Computed values

| crystal | space group | method | n-type Fermi surface complexity factor Nv*K* from HSE06 | HSE06 conduction-band effective mass in the light-mass direction [m_e] | HSE06 electron effective mass along the heaviest direction [m_e] | HSE06 minimum direct CB1–CB2 splitting near the CBM [eV] | assured Nv*K* for electrons (HSE06) | assured m*_DOS,e (HSE06) [m_e] |
|---|---|---|---|---|---|---|---|---|
| cubic RhSbS | P213 | HSE | 3 | 2.16 | 2.16 | 0.00 | 3 | 4.50 |
| Ag2InGaSe4 | I-4 | HSE | 0.9 | 0.11 | 0.12 | 2.16 | 0.9 | 0.11 |